Simulation summary

- spinel MoNa2O4: r2SCAN+rVV10 change of the mean refractive index with pressure 5.71 10⁻³ per GPa, largest stress-optic coefficient 5.4 per TPa, largest acousto-optic figure of merit for longitudinal sound 1.86 10⁻¹⁵ s³/kg, largest Brillouin figure n⁷p²/ρv 91.8 10⁻⁹ m² s/kg
- LaPdAl3 (space group I4mm): r2SCAN formation energy -0.7 eV per atom